{"compound": "Si(110), with one H on each top Si atom", "system": "ordered monolayer of the alkene C10H20 (Si-H* + R-CH=CH2 → Si-CH2CH2R*, R = octyl), 3.19 molecules per nm², 2 per cell", "method": "rev-vdW-DF2", "remark": "this kind of calculation missed its lab check; such tilts were far too large", "average tilt of the tails away from the perpendicular to the surface [deg]": 54}
{"compound": "pristine (111) facet of Ag", "system": "ordered monolayer of the thiol C12H23F3S (R-SH → RS* + ½ H2, R = 12,12,12-trifluorododecyl), areal density 3.97 nm⁻², 2-molecule supercell", "method": "rev-vdW-DF2", "remark": "this kind of calculation missed its lab check; without the metal adatoms that real thiolates bind; such tilts were far too large", "average tilt of the tails away from the perpendicular to the surface [deg]": 47}